We ran RPBE ΔSCF on r2SCAN+rVV10 geometries on a surface Mo atom (bonded to 2 O and 10 Mo, and to Cl of the adsorbate; 1.2 Å below the adsorbate-free surface's top heavy atom; one of 2 alike) beside reacted HfCl4 (split into Cl3Hf (on Mo and O) and Cl (on Mo)) on Mo(110)-(2×1) with 0.5 ML of O in threefold hollow sites (coverage 0.89 per nm²) (remark: its lab check passed, but had no case like this; other products may be lower) and found that its Mo 3d5/2 core-level binding energy relative to EF (calibrated against one experimental peak) is 228.26 eV and its ΔBE(Mo 3d5/2) vs. the substrate peak is 0.36 eV.